Computed values

Q: What does r²SCAN give for irarsite (IrAsS) (space group P2_13, cubic)?
A: The net magnetization is 0.00 μ_B/atom.